Simulation summary

Ba2Cd2Sb2O (I4/mmm)
functional: N12
E_f: -0.86 eV/atom

Nb3Ru4Al intermetallic (R-3m, No. 166)
functional: PBEsol
E_f: -0.40 eV/atom

Be2SnGeSb4 (I-4)
functional: PBEsol
E_f: 0.06 eV/atom

Fe3PtNi2 intermetallic (Cmmm, No. 65)
functional: WC
remark: doubtful: it includes the strain energy of another functional's geometry
E_f: -0.11 eV/atom

Fe6NO (R-3)
functional: RPA@PBEsol
remark: doubtful: it includes the strain energy of another functional's geometry
E_f: -0.07 eV/atom

gadolinium cobalt germanide GdCoGe3 (Pmn2_1, No. 31)
functional: HSE06
E_f: -0.39 eV/atom

RbCoGaF6 (P-31c)
functional: PBEsol
E_f: -2.38 eV/atom

V3Fe2Pt intermetallic (P3m1, No. 156)
functional: MACE-MPA-0 (machine-learned potential)
E_f: -0.02 eV/atom